Computed values

Sc₂InAlN₄ (space group R-3m) / PBEsol / elastic modulus C13: 102.3 GPa / elastic modulus C33: 423.6 GPa / elastic modulus C44: 108.2 GPa / Hill-averaged Poisson ratio: 0.254 / polycrystalline longitudinal sound velocity: 8.299 km/s / polycrystalline shear wave velocity: 4.768 km/s
AlB₂P₂As (space group I-4m2) / PBEsol / elastic modulus C13: 74.29 GPa / elastic modulus C33: 247.7 GPa / elastic modulus C44: 99.27 GPa / Hill-averaged Poisson ratio: 0.211 / empirical-model Hv: 13.35 GPa / polycrystalline longitudinal sound velocity: 8.397 km/s
Pt₂RhAl (space group P4/mmm) / HSE06 / elastic modulus C13: 186.9 GPa / elastic modulus C33: 361.3 GPa / elastic modulus C44: 145.5 GPa / Hill-averaged Poisson ratio: 0.293 / polycrystalline longitudinal sound velocity: 5.199 km/s / polycrystalline shear wave velocity: 2.811 km/s
ordered Cs₁.₅Rb₀.₅S (space group P-4m2) / LDA / elastic modulus C13: 14.49 GPa / elastic modulus C33: 33.65 GPa / elastic modulus C44: 3.70 GPa / Hill-averaged Poisson ratio: 0.376 / polycrystalline longitudinal sound velocity: 2.720 km/s / polycrystalline shear wave velocity: 1.212 km/s